Computed values

Compound & Space group & System & Theory & Calculated band gap E$_{g}$ [eV] & experiment \\
\hline
HfTiNbN$_{3}$ & I4mm & -0.5% uniaxial strain along [110] & PBEsol & 0.00 & - \\
BaTiO3 & P63/mmc & - & GLLB-SC & 3.52 & BaTiO3 (P4mm): band gap 3.3 eV (n-type) \\